{"formula": "Mg₂PbHg₃Se₃Te₃", "sg": "#8", "xc": "r2SCAN", "volume [Å³/atom]": 32.4}